Computed values

[vdW-DF3-opt2] orthorhombic In5Ag3 (Pmmm, no. 47) (remark: doubtful: it includes the strain energy of another functional's geometry): energy of formation = 0.04 eV per atom
[r2SCAN+rVV10] Ca3Cr2O7 (I4/mmm) (remark: not the ground state; doubtful: it includes the strain energy of another functional's geometry): energy of formation = -2.81 eV per atom
[r²SCAN] tetragonal IrLaSiP (P4/nmm, no. 129): energy of formation = -1.31 eV per atom
[LDA] monoclinic BaC2 (C2/c, no. 15): energy of formation = 0.22 eV per atom [measured: BaC2 (I4/mmm): formation enthalpy = -74.057 kJ/mol, or -0.25585 eV/atom (298 K)]
[PET-MAD-S 1.6 (machine-learned potential)] Pb2HfSe4 (I4/mmm): energy of formation = -0.80 eV per atom
[PET-OMat-S (machine-learned potential)] NiAg5 (Cmmm): energy of formation = 0.11 eV per atom
[MS1] CoCu7 (Fm-3m) (remark: not the ground state; doubtful): energy of formation = 0.01 eV per atom
[PET-OMat-S (machine-learned potential)] Ta2Ru5Co (P4/mmm): energy of formation = -0.18 eV per atom
[SevenNet-l3i5+D3(BJ) (machine-learned potential)] monoclinic GaAlS2 (Cm, no. 8): energy of formation = -0.85 eV per atom
[r²SCAN] tetragonal InCuAuNi (P4222, no. 93): energy of formation = -0.08 eV per atom
[SevenNet-0 (machine-learned potential)] orthorhombic Al2CuCo2IrMn2 (I222, no. 23): energy of formation = -0.37 eV per atom
[HSE06] tetragonal AlNi4La2Si3 (P-4m2, no. 115) (remark: doubtful: it includes the strain energy of another functional's geometry): energy of formation = -0.77 eV per atom
[r2SCAN+D3(BJ)] hexagonal KAs4N3O6 (P6/mmm, no. 191): energy of formation = -1.04 eV per atom
[MACE-MPA-0 (machine-learned potential)] tetragonal Cr5Te4 (I4/m, no. 87): energy of formation = -0.02 eV per atom
[PBEsol] tetragonal Cd3Au4Mn (I4/mmm, no. 139): energy of formation = -0.11 eV per atom
[HSE06] orthorhombic AlAu2Mn (Pmmm, no. 47) (remark: doubtful: it includes the strain energy of another functional's geometry): energy of formation = -0.35 eV per atom
[MS-B86bl] TaTiMo5Pd (Immm) (remark: doubtful: it includes the strain energy of another functional's geometry): energy of formation = -0.01 eV per atom
[PET-MAD-S 1.6 (machine-learned potential)] rhombohedral In2Au2Mg2Sr (R-3m, no. 166): energy of formation = -0.50 eV per atom
[vdW-DF3-opt2] Si8H19AlCl2N2 (P21) (remark: doubtful: it includes the strain energy of another functional's geometry): energy of formation = -0.24 eV per atom
[MACE-MPA-0 (machine-learned potential)] ScZrP2 (R-3m): energy of formation = -1.46 eV per atom
[LAK] trigonal Ag2C2N2TeSe (P3m1, no. 156) (remark: doubtful: it includes the strain energy of another functional's geometry): energy of formation = 0.26 eV per atom
[HSE06] tetragonal Sn3Zn5La2 (P-4m2, no. 115): energy of formation = -0.34 eV per atom
[PBEsol] Zr4HgC2Bi (P-6m2): energy of formation = -0.73 eV per atom
[MACE-MPA-0 (machine-learned potential)] trigonal Sn3CuAuCo (P-3m1, no. 164): energy of formation = -0.09 eV per atom